Calculated properties

Formula  Space group  System  Theory  Result
ordered ZrNiGe0.25Si0.75  Pm  -  MACE-MPA-0 (machine-learned potential)  lowest Γ-point phonon frequency excluding acoustic modes (imaginary reported as negative) 88.44 cm^-1
MgTiGeO5  Amm2  -  GGA-PBEsol  lowest Γ-point phonon frequency excluding acoustic modes (imaginary reported as negative) 114.4 cm^-1
MoSTe  R3m  -  PET-OMat-S+D3(BJ) (machine-learned potential)  lowest Γ-point phonon frequency excluding acoustic modes (imaginary reported as negative) 162.2 cm^-1
YScGaN3  P3m1  -  PET-OMat-S (machine-learned potential)  lowest Γ-point phonon frequency excluding acoustic modes (imaginary reported as negative) 76.72 cm^-1
HfSSe  P3m1  +4.5% shear strain between [1-100] and [11-20]  DFT-LDA  lowest Γ-point phonon frequency excluding acoustic modes (imaginary reported as negative) 104.2 cm^-1
ordered Ge0.5Si2.5N4  I-4  +1.5% (100) biaxial strain  r²SCAN  lowest Γ-point phonon frequency excluding acoustic modes (imaginary reported as negative) 233.1 cm^-1; one-third of the trace of the high-frequency dielectric tensor 4.557; polarization-averaged long-wavelength refractive index 2.135
Al7P4As2Sb  Cm  -  SevenNet-l3i5 (machine-learned potential)  lowest Γ-point phonon frequency excluding acoustic modes (imaginary reported as negative) 64.06 cm^-1
InAlO3  I4/mcm  at the lattice parameters of YAlO3  GGA-PBE  lowest Γ-point phonon frequency excluding acoustic modes (imaginary reported as negative) -280.7 cm^-1
HfGe2SiO8  Pmmm  -  GGA-PBE  lowest Γ-point phonon frequency excluding acoustic modes (imaginary reported as negative) 88.80 cm^-1
InB3Sb4  P-43m  -  RPBE+D3  lowest Γ-point phonon frequency excluding acoustic modes (imaginary reported as negative) 68.72 cm^-1
In5AlSb6  P3m1  -  PET-OMAD-S (machine-learned potential)  lowest Γ-point phonon frequency excluding acoustic modes (imaginary reported as negative) 24.04 cm^-1
rhombohedral Al4C3  R-3m  -  SevenNet-l3i5 (machine-learned potential)  lowest Γ-point phonon frequency excluding acoustic modes (imaginary reported as negative) 168.2 cm^-1